Compound, System, Theory, Newly formed Si-Cl bond length in the product [Å]
dimerized Si(100)-(2×1) surface saturated with one H atom per dimer atom, "reaction Si-H* + GeCl4 → Si-Cl* + GeHCl3, surface cell area 1.18 nm²", r2SCAN+rVV10, 2.08